Calculated properties

At the DFT-PBEsol level, amorphous Ru72Si18O10 (melt-quenched) (remark: its elements have begun to separate, so it may depend on the cell's size; a learned potential made the glass) shows a shortest distance from O to the nearest O of 2.31 Å, a shortest distance from O to the nearest Si of 1.57 Å, a shortest distance from O to the nearest Ru of 1.96 Å, a shortest distance from Si to the nearest Si of 2.50 Å, a shortest distance from Si to the nearest Ru of 2.26 Å and a shortest distance from Ru to the nearest Ru of 2.37 Å.
At the DFT-PBEsol level, Ta₄₅N₃₀O₂₅ as a non-crystalline solid (amorphized by a melt-quench cycle) (remark: a learned potential made the glass) shows a shortest distance from O to the nearest O of 2.34 Å, a shortest distance from O to the nearest N of 2.38 Å, a shortest distance from O to the nearest Ta of 1.82 Å, a shortest distance from N to the nearest N of 2.47 Å, a shortest distance from N to the nearest Ta of 1.87 Å and a shortest distance from Ta to the nearest Ta of 2.62 Å.
At the DFT-PBEsol level, Ti₅₄Si₃₆O₁₀ as a non-crystalline solid (amorphized by a melt-quench cycle) (remark: a learned potential made the glass) shows a shortest distance from O to the nearest O of 2.39 Å, a shortest distance from O to the nearest Si of 2.64 Å, a shortest distance from O to the nearest Ti of 1.89 Å, a shortest distance from Si to the nearest Si of 2.30 Å, a shortest distance from Si to the nearest Ti of 2.34 Å and a shortest distance from Ti to the nearest Ti of 2.52 Å.